When intermetallic FeCoAl12 (Amm2) is calculated with r2SCAN, the λ_ep is 0.39, the proportion of the total e-ph coupling strength λ carried by the three lowest-lying branches is 28 %, the T_c is 0.21 K, the T_c (anisotropic) is 0.25 K, the superconducting transition temperature from the McMillan formula is 0.29 K and the Tc (Allen-Dynes) is 0.29 K.
When scandium nickel silicide (ScNiSi3) (Cmmm) is calculated with r2SCAN, the λ_ep is 0.44, the proportion of the total e-ph coupling strength λ carried by the three lowest-lying branches is 12 %, the T_c is 0.78 K, the T_c (anisotropic) is 1.3 K, the superconducting transition temperature from the McMillan formula is 0.86 K and the Tc (Allen-Dynes) is 0.87 K.
We ran r2SCAN on Cu2ZrIn (Fm-3m) and found that its λ_ep is 0.32, its proportion of the total e-ph coupling strength λ carried by the three lowest-lying branches is 50 %, its T_c is 0.00 K, its T_c (anisotropic) is 0.00 K, its phonon-enhanced Sommerfeld coefficient is 4.0 mJ/(K² mol of formula units) and its spin-summed density of states at the Fermi energy is 0.32 per eV per atom.
When lanthanum palladium silicide (LaPdSi) (I41md) is calculated with r2SCAN, the λ_ep is 0.71, the proportion of the total e-ph coupling strength λ carried by the three lowest-lying branches is 22 %, the T_c is 4.3 K, the T_c (anisotropic) is 4.6 K, the superconducting transition temperature from the McMillan formula is 4.7 K and the Tc (Allen-Dynes) is 4.9 K.
We ran PBEsol on intermetallic FePt4 (I4/m) and found that its λ_ep (minority spin) is 0.64 and its minority-spin transport electron-phonon coupling constant is 0.67.
We ran r2SCAN on niobium copper silicide (Nb4CuSi) (P4/mcc) and found that its λ_ep is 0.67, its proportion of the total e-ph coupling strength λ carried by the three lowest-lying branches is 23 %, its T_c is 4.2 K, its T_c (anisotropic) is 4.5 K, its superconducting transition temperature from the McMillan formula is 4.5 K and its Tc (Allen-Dynes) is 4.6 K.
We ran r2SCAN on cobalt aluminum germanide (Co2Al2Ge) (P-3m1) and found that its λ_ep is 0.22, its proportion of the total e-ph coupling strength λ carried by the three lowest-lying branches is 31 %, its T_c is 0.00 K, its T_c (anisotropic) is 0.00 K, its phonon-enhanced Sommerfeld coefficient is 8.3 mJ/(K² mol of formula units) and its spin-summed density of states at the Fermi energy is 0.57 per eV per atom.
When LaZn2Al2 (I4/mmm) is calculated with r2SCAN, the λ_ep is 0.28, the proportion of the total e-ph coupling strength λ carried by the three lowest-lying branches is 31 %, the T_c is 0.00 K, the T_c (anisotropic) is 0.00 K, the phonon-enhanced Sommerfeld coefficient is 4.5 mJ/(K² mol of formula units) and the spin-summed density of states at the Fermi energy is 0.30 per eV per atom.
When intermetallic ErZn2 (Imma) is calculated with r2SCAN, the λ_ep is 0.43, the proportion of the total e-ph coupling strength λ carried by the three lowest-lying branches is 29 %, the T_c (superconducting, no 4f moments) is 0.34 K, the SC transition temperature including gap anisotropy in the absence of 4f moments is 0.35 K, the McMillan T_c neglecting 4f magnetic moments is 0.39 K and the superconducting transition temperature from the Allen–Dynes equation without 4f moments is 0.39 K.
We ran r2SCAN on HfTe3 (P21/m) and found that its λ_ep is 0.77, its proportion of the total e-ph coupling strength λ carried by the three lowest-lying branches is 19 %, its T_c is 3.4 K, its T_c (anisotropic) is 6.3 K, its superconducting transition temperature from the McMillan formula is 3.7 K and its Tc (Allen-Dynes) is 3.9 K.
We ran PBEsol + spin-orbit coupling on hafnium titanium nitride (HfTi3N4) (Cmmm) and found that its λ_ep is 0.70, its proportion of the total e-ph coupling strength λ carried by the three lowest-lying branches is 16 %, its T_c is 9.1 K, its T_c (anisotropic) is 9.5 K, its superconducting transition temperature from the McMillan formula is 10 K and its Tc (Allen-Dynes) is 10 K.
We ran r2SCAN on intermetallic Y3Pd2AgIn3 (P-62m) and found that its λ_ep is 0.38, its proportion of the total e-ph coupling strength λ carried by the three lowest-lying branches is 24 %, its T_c is 0.14 K, its T_c (anisotropic) is 0.19 K, its superconducting transition temperature from the McMillan formula is 0.17 K and its Tc (Allen-Dynes) is 0.17 K.
When zirconium antimonide (ZrSb) (P213) is calculated with r2SCAN, the λ_ep is 0.29, the proportion of the total e-ph coupling strength λ carried by the three lowest-lying branches is 18 %, the T_c is 0.00 K, the T_c (anisotropic) is 0.00 K, the phonon-enhanced Sommerfeld coefficient is 2.7 mJ/(K² mol of formula units) and the spin-summed density of states at the Fermi energy is 0.44 per eV per atom.
We ran r2SCAN on La8As3SeS4 (R-3m) and found that its λ_ep is 0.30, its proportion of the total e-ph coupling strength λ carried by the three lowest-lying branches is 3 %, its T_c is 0.00 K, its T_c (anisotropic) is 0.00 K, its phonon-enhanced Sommerfeld coefficient is 21 mJ/(K² mol of formula units) and its spin-summed density of states at the Fermi energy is 0.44 per eV per atom.
We ran r2SCAN on NiSi2 (Fm-3m) and found that its λ_ep is 0.27, its proportion of the total e-ph coupling strength λ carried by the three lowest-lying branches is 74 %, its T_c is 0.00 K, its T_c (anisotropic) is 0.00 K, its phonon-enhanced Sommerfeld coefficient is 2.4 mJ/(K² mol of formula units) and its spin-summed density of states at the Fermi energy is 0.27 per eV per atom.
When iron cobalt aluminum silicide (Fe2Co4AlSi) (R-3m) is calculated with PBEsol, the λ_ep (minority spin) is 0.10 and the minority-spin transport electron-phonon coupling constant is 0.12.